a single oxygen vacancy near the interface between (100)-oriented orthorhombic HfO2 and the amorphous SiO2 beneath it (d = 5.9 Å from interface 2 into a-SiO2, local coordination 2 × Si) was studied in HSE06 (remark: one site in one model; shallow levels aren't counted), where its stable charge state with the Fermi level at the VBM of orthorhombic HfO2 equals 2 e and its stable charge state (E_F at CBM of orthorhombic HfO2) equals 0.00 e.